Simulation summary

We ran HSE06 on Bi3Sc2Al3O12 [Ia-3d] and found that its calculated electronic band gap is 4.60 eV. When Re5PtB(0 1 0) surface [Cmcm, No. 63] is calculated with r2SCAN, the surface energy is 2.87 J/m2. We ran r2SCAN on BaTa8Se5 [Cmmm, No. 65] and found that its atomic volume is 21.4 Å3/atom. When Cd4Ta2O9 [P21/c, No. 14] is calculated with r2SCAN, the atomic volume is 12.4 Å3/atom. We ran r2SCAN on Sn3Ge [I-42d, No. 122] and found that its ρ_calc is 5.56 g/cc, its energy relative to competing phases is 24 meV per atom and its total DOS at the Fermi energy is 0.01 per eV per atom. We ran r2SCAN on Cr23C6-type Fe23B6 [Fm-3m] and found that its formation enthalpy is -0.12 eV per atom. We ran r2SCAN on Al3S4Cl [C2, No. 5] and found that its rigidity modulus is 21 GPa and its modulus of elasticity is 51 GPa. We ran r2SCAN on Nb10Ge7(11-22) surface [P-31m, No. 162] and found that its surface energy is 1.91 J/m2. When the (100) surface of Ca3AlO [Pm-3m] is calculated with r2SCAN, the surface energy is 0.78 J/m2. When BiInTeO6 [P-31c, No. 163] is calculated with HSE06, the calculated electronic band gap is 3.34 eV. When HgAl2O4 [Fd-3m, No. 227] is calculated with r2SCAN, the optical dielectric constant calculated with r2SCAN is 4.07. We ran r2SCAN on the (101) surface of LiCuMgSnS4 [I-4] (remark: may be polar) and found that its surface energy is 0.58 J/m2. When Ca2Cu6Pt7AuO24 [P-1, No. 2] is calculated with r2SCAN+U, the rigidity modulus is 79 GPa. When Sc7W3O20 [P21212, No. 18] is calculated with r2SCAN+U, the ρ_calc is 5.64 g/cc and the energy relative to competing phases is 35 meV per atom. We ran r2SCAN on Ca3(PO4)2 [R-3m] and found that its magnetic moment per atom is 0.00 Bohr magnetons per atom. We ran r2SCAN on Sc7HfW11SbO48 [P1, No. 1] and found that its atomic volume is 18.4 Å3/atom.